At the DFT (PBE) level, Al2InSc2N5 in #12 (remark: without LO-TO splitting) shows a highest phonon wavenumber at q = 0 (without LO–TO splitting) of 651 cm^-1.
At the PET-OMat-S (machine-learned potential) level, CoCu2 in C2/m (remark: without LO-TO splitting) shows a highest phonon wavenumber at q = 0 (without LO–TO splitting) of 273 cm^-1.
At the PBE+D3(BJ) level, Hf3Se5Te in #146 (remark: without LO-TO splitting) shows a highest phonon wavenumber at q = 0 (without LO–TO splitting) of 215 cm^-1.
At the DFT (LDA) level, Pt2STe in #160 (remark: without LO-TO splitting) shows a highest phonon wavenumber at q = 0 (without LO–TO splitting) of 270 cm^-1.
According to PET-OMat-S (machine-learned potential), Pd2GeSi in #31 (remark: without LO-TO splitting) has a highest phonon wavenumber at q = 0 (without LO–TO splitting) of 348 cm^-1.
According to DFT (PBE), NbTaP2 in #8 (remark: without LO-TO splitting) has a highest phonon wavenumber at q = 0 (without LO–TO splitting) of 417 cm^-1.
According to PET-OMat-S+D3(BJ) (machine-learned potential), Zn2NCl in #160 (remark: without LO-TO splitting) has a highest phonon wavenumber at q = 0 (without LO–TO splitting) of 581 cm^-1.
At the PET-OMAD-S (machine-learned potential) level, NbTi5N6 in #12 (remark: without LO-TO splitting) shows a highest phonon wavenumber at q = 0 (without LO–TO splitting) of 618 cm^-1.
At the DFT (PBE) level, Al2In3As2Sb3 in #44 (remark: without LO-TO splitting) shows a highest phonon wavenumber at q = 0 (without LO–TO splitting) of 318 cm^-1.
At the MACE-MPA-0 (machine-learned potential) level, Pt2GeSi in P21/m (remark: without LO-TO splitting) shows a highest phonon wavenumber at q = 0 (without LO–TO splitting) of 352 cm^-1.
At the DFT (PBEsol) level, Hg2MgLi4Ge in #160 (remark: without LO-TO splitting) shows a highest phonon wavenumber at q = 0 (without LO–TO splitting) of 362 cm^-1.
According to MACE-MPA-0 (machine-learned potential), Al5NiPt2Ru2 in #99 (remark: without LO-TO splitting) has a highest phonon wavenumber at q = 0 (without LO–TO splitting) of 352 cm^-1.